Simulation summary

[r2SCAN] SrIrGa3 [Cmcm], Ir-193 Mossbauer data: isomeric shift of iridium referred to Ir metal = 0.30 mm/s
[r2SCAN] Y6PdAs2Se3 [C2/m]: dip position in the reflection spectrum = 600 nm, reflectivity at the bottom of the spectral dip = 20 %
[r²SCAN+rVV10] Ba2CrTe3 [Pnma]: average net Bader charge per Ba atom = 1.40 e, average net Bader charge per Cr atom = 0.84 e, average net Bader charge per Te atom = -1.21 e
[r²SCAN shifted to the HSE06 gap] Ba2O(SO4) [C2/m]: direct-transition absorption onset at α = 1 × 10⁴ cm⁻¹ = 5.72 eV, calculated absorption onset relative to the band gap = 0.77 eV, direct-transition absorption onset at α = 10 × 10⁴ cm⁻¹ = 6.40 eV, α_direct at λ = 589 nm = 0.00 per μm, theoretical maximum power conversion efficiency of a 0.5 μm thick solar cell from direct absorption = 0.0 %
[r²SCAN+rVV10] LaAuBi [C2/m]: density of states at the Fermi energy = 0.33 per eV per atom
[r²SCAN+U] Rb3Li2VF8 [P-3m1]: electron band mass = 33.00 m_e
[r2SCAN] Ca3Zn3Ga2 [Cmcm]: formation enthalpy = -0.41 eV per atom
[r²SCAN shifted to the HSE06 gap] Sr3CuIrO6 [C2/c]: RI at 589 nm (along b) = 2.17, index of refraction at 589 nm for light polarized 37° from the c-axis = 2.18, refractive index at 589 nm in a direction 38° from the a axis = 3.26
[r2SCAN] La2MgAu3Al4 [P-4m2]: volume per atom = 21.3 A^3/atom
[r2SCAN] Sc2TaRh9 [P4/mmm]: absorption cross section per unit volume of a small sphere in water from 400 to 700 nm = 12 μm²/μm³, absorption cross section per unit volume of a small sphere in water from 700 to 1350 nm = 2.7 μm²/μm³
[r²SCAN+rVV10] KYGeSe3 [P21/m]: DOS effective mass m_d* of the conduction band = 1.1 m_e, effective density of states in the conduction band at room temperature = 3.1e+19 cm^-3, energy difference between the first and second conduction bands = 0.76 eV, effective mass of holes = 0.87 m_e, hole DOS mass m_dh = 2.6 m_e, 300 K effective density of valence-band states N_V = 1e+20 cm^-3
[r2SCAN] NiRh4Ir7 [P-1]: calculated bandgap energy = 0.00 eV
[r2SCAN] TiNb2B6 [P6/mmm]: CIELAB lightness L* = 81, CIELAB red-green coordinate a* = 1, color parameter b* = 15, C*_ab = 15
[r²SCAN+rVV10] Rb2ZrTiS5 [Cmc21]: electron effective mass m_e* along the a direction = 1.3 m_e, effective mass of electrons along the crystallographic c axis = 13 m_e
[r²SCAN+rVV10] NpO2Br2 [I4/mmm]: bulk/shear modulus ratio = 1.61, P-wave velocity V_P = 3.70 km s⁻¹, speed of sound (transverse waves) = 2.15 km s⁻¹, average speed of sound = 2.39 km s⁻¹, Debye temperature θ_D = 241 K, minimum phonon thermal conductivity = 0.51 W/(m·K)
[r²SCAN+U] Ce2AlVO6 [P21/c]: mean Bader atomic volume of cerium = 16.5 Å3, mean Bader atomic volume of aluminum = 3.1 Å3, mean Bader atomic volume of vanadium = 7.5 Å3, mean Bader atomic volume of oxygen = 11.8 Å3